Calculated properties

Compound; Space group; Case; Method; Remark; Result
ZnAu2Hf; Fm-3m, cubic; -; HISS; -; cell volume per atom 18 Å^3/atom
VSeBr; P2_1/m, monoclinic; at p = 2 GPa; HSE06+D3; -; maximum site-projected spin moment 2.094 Bohr magnetons
Pt2ZrSe6; P-3m1, trigonal; -; HSE06+D3(BJ); -; "elastic stiffness constant C33 57.26 GPa; elastic stiffness constant C44 36.85 GPa; Poisson's ratio (Voigt–Reuss–Hill average) 0.214"
Li2Ba2PAs; P-6m2; -; CAM-B3LYP; -; computed direct gap Eg,dir 4.222 eV
TlHfS2Cl; P21/m; +3% uniaxial strain along [010], other dimensions held; DFT-r2SCAN; -; "lowest zone-center optical phonon frequency (negative if imaginary) 24.60 1/cm; relative permittivity εr (electronic contribution, averaged over directions) 5.702; long-wavelength refractive index n∞ averaged over polarisation directions 2.388"
Pt2PdFe; P4/mmm, tetragonal; -; DFT (LDA); -; magnetic moment per atom 1.0 Bohr magnetons per atom
ZnZr5; P4/mmm, tetragonal; -; DFT-r2SCAN; doubtful; intraband plasma energy for polarisation parallel to the c axis 3.081 eV
bismuth oxysulphide (Bi2O2S); Pnnm, orthorhombic; -; B1WC; -; computed electronic band gap 1.6 eV
Rb3BiSe4; I-43m; -; DFT-PBEsol; -; electron band mass 0.55 m₀
Rb3K3Te2F2; Fmmm; -; DFT-r2SCAN; -; average distance d_avg from K to the 2 nearest atoms 2.656 Å
YHfAs; P4/nmm; -; DFT-HSE06; -; formation energy per atom -1.1 eV atom⁻¹
CaZn3SeTeS2; Pmm2; -; DFT-PBEsol; doubtful; directionally averaged hole effective mass (harmonic mean) 0.429 m₀
NiCuO2; C2/m, monoclinic; ε_biax = -1% in the (001) plane; r2SCAN+SOC; doubtful; magnetic moment per atom 0.3 Bohr magnetons per atom
Zn10PdNi; C2/m, monoclinic; -; DFT (LDA); -; cell volume per atom 13 Å^3/atom
Cu2BaSiTe3Se; Cm, monoclinic; -; DFT-r2SCAN; -; formation energy per atom -0.6 eV atom⁻¹
TiSi3C4; Amm2, orthorhombic; -; GLLB-SC; doubtful; directionally averaged hole effective mass (harmonic mean) 0.830 m₀